First-principles data

TiNbRu2 (space group P4/mmm) was studied in r2SCAN+D3(BJ)-ATM+SOC (remark: doubtful: it includes the strain energy of another functional's geometry), where its E_form equals -0.54 eV/atom.
Within rev-vdW-DF2, SrGe2Br6 (space group C2/m) is found to have an E_form of -1.32 eV/atom.
Within r2SCAN+SOC, Mg2ZrRh (space group I4/mmm) (remark: doubtful: it includes the strain energy of another functional's geometry) is found to have an E_form of -0.38 eV/atom.
Within SevenNet-0 (machine-learned potential), LiBaBi (space group P63/mmc) is found to have an E_form of -0.87 eV/atom.
B3N2As (space group R32) was studied in r2SCAN+D4+SOC, where its E_form equals -0.57 eV/atom.
Within PBEsol+D3(BJ), Au2Zn3 (space group P-3m1) (remark: doubtful: it includes the strain energy of another functional's geometry) is found to have an E_form of -0.11 eV/atom.
Within r2SCAN meta-GGA, CoNi3In12 (space group Amm2) is found to have an E_form of -0.08 eV/atom.
ordered Hf0.5Zr1.5Se3 (space group R3) was studied in DFT (PBEsol), where its E_form equals -1.37 eV/atom.
Within HSE06 hybrid DFT, ordered Sn0.5Ge0.5O2 (space group C2/m) is found to have an E_form of -1.58 eV/atom.
Within rMS-RPBEl, PbHgSSe (space group P3m1) (remark: doubtful: it includes the strain energy of another functional's geometry) is found to have an E_form of -0.26 eV/atom.
Within LAK, MgAg2SiSe4 (space group I-42m) is found to have an E_form of -0.61 eV/atom.
Ag2CdSiSTe3 (space group P1) was studied in PET-OMAD-S (machine-learned potential), where its E_form equals -0.17 eV/atom.
ordered Cs0.5Li0.5CuBr2 (space group I222) was studied in DFT-LDA (remark: doubtful: it includes the strain energy of another functional's geometry), where its E_form equals -1.11 eV/atom.
Within DFT (PBEsol), MgTi2O4 (space group Cmcm) is found to have an E_form of -2.92 eV/atom.
Cd3S2O (space group Cc) was studied in DFT-LDA (remark: doubtful: it includes the strain energy of another functional's geometry), where its E_form equals -0.81 eV/atom.
La2NTe (space group P4/nmm) was studied in WC, where its E_form equals -1.64 eV/atom.
Sc3AgAl3Ge2 (space group P-62m) was studied in r2SCAN meta-GGA, where its E_form equals -0.62 eV/atom.
Within rMS-RPBEl, GdBiSO2 (space group Cm) (remark: doubtful: it includes the strain energy of another functional's geometry) is found to have an E_form of -1.65 eV/atom.
Within DFT (PBEsol), VPd (space group P4/nmm) is found to have an E_form of -0.19 eV/atom.
Within DFT (PBEsol), HfLi4Hg (space group C2/m) is found to have an E_form of 0.05 eV/atom.
LaPd2Ga (space group P63/mmc) was studied in r2SCAN meta-GGA, where its E_form equals -0.87 eV/atom.
Within WC, SiSO (space group I212121) is found to have an E_form of -1.61 eV/atom.
Co2PdNi4 (space group R3m) was studied in DFT (PBEsol), where its E_form equals 0.06 eV/atom.
Within r2SCAN meta-GGA, Sc6AlN7 (space group R-3m) is found to have an E_form of -2.05 eV/atom.